DFT results

Crystal & Symmetry & Functional & Absorption threshold for vertical transitions at α = 1 μm⁻¹ [eV] & Theoretical excess of the optical onset over the energy gap [eV] & Absorption threshold for vertical transitions at α = 10 μm⁻¹ [eV] & α$_{direct}$ at λ = 589 nm [per μm] & Theoretical maximum power conversion efficiency of a 0.5 μm thick solar cell from direct absorption [%] \\
\hline
CH$_{4}$Co$_{2}$O$_{7}$P$_{2}$ & C2/c & r2SCAN+rVV10 shifted to the HSE06 gap & 4.53 & 0.09 & 7.61 & 0.00 & 0.0 \\
B$_{4}$CsH$_{16}$Lu & I4$_{1}$/a & r2SCAN shifted to the HSE06 gap & 7.67 & 0.03 & 7.77 & 0.00 & 0.0 \\
AsBiF$_{8}$ & P2$_{1}$/m & r2SCAN+rVV10 shifted to the HSE06 gap & 6.41 & 0.27 & 7.11 & 0.00 & 0.0 \\
C$_{13}$H$_{14}$FNO$_{2}$S$_{2}$Si & P$\bar{1}$ & r2SCAN+rVV10 shifted to the HSE06 gap & 3.93 & 0.10 & 3.98 & 0.00 & 0.1 \\
C$_{10}$H$_{10}$N$_{4}$OS & P$\bar{1}$ & r2SCAN+rVV10 shifted to the HSE06 gap & 3.32 & 0.21 & 3.33 & 0.00 & 2.0 \\
C$_{12}$H$_{10}$N$_{2}$O$_{7}$S$_{2}$Zn$_{2}$ & P$\bar{1}$ & r2SCAN+rVV10 shifted to the HSE06 gap & 3.43 & 0.10 & 4.15 & 0.00 & 1.3 \\
F$_{4}$FeRb & Pbcm & r2SCAN+U shifted to the HSE06 gap & 5.08 & 0.20 & 5.68 & 0.00 & 0.0 \\
C$_{8}$H$_{18}$Cl$_{2}$Cu$_{2}$S$_{2}$ & P2$_{1}$/c & r2SCAN+rVV10 shifted to the HSE06 gap & 4.80 & 0.07 & 5.15 & 0.00 & 0.0 \\